First-principles data

The (110) facet of tetragonal CoIr4 [I4/m, no. 87] (12.6 Å thick film) was studied in HSE12s (remark: doubtful: it includes the strain energy of another functional's geometry), where its surface energy equals 3.34 J/m2.

Be2SiGePSbAs2 [P1] was studied in DFT (r2SCAN), where its mean distance from Si to its 4 nearest neighbours equals 2.403 Å.

The (110) surface of WMoPd4 [P4/mmm] (7.7 Å film) was studied in hybrid DFT (HSE06), where its calculated band gap equals 0.00 eV.

The (010) surface of BaSr2FeO5 [Immm] (11.7 Å film) was studied in SevenNet-l3i5 (machine-learned potential), where its surface energy equals 1.14 J/m2.

Within r2SCAN-L, TiNbWAl5 [P4/mmm] is found to have a density of states within about 0.4 eV of the Fermi level of 0.551 states/eV per atom.

monoclinic Bi2Mg [C2/m, no. 12] was studied in HISS, where its density of states within about 0.4 eV of the Fermi level equals 0.361 states/eV per atom.

A neutral vacancy on the H sublattice (1-fold site) in tetragonal MnRb3H5 [I4/mcm, no. 140] (36-atom simulation cell) was studied in hybrid DFT (HSE06) (remark: not the ground state; doubtful: the run may have ended in a false, metastable or unconverged electronic or spin state), where its calculated widest gap near the Fermi level equals 1.922 eV, its calculated gap between filled and empty levels equals 1.325 eV and its net spin moment of the cell equals 19 μB.

Within optB88-vdW, the (001) facet of orthorhombic AlTa3 [Cmcm, no. 63] (7.0 Å thick film) (remark: doubtful: it includes the strain energy of another functional's geometry) is found to have a surface energy of 2.45 J/m2.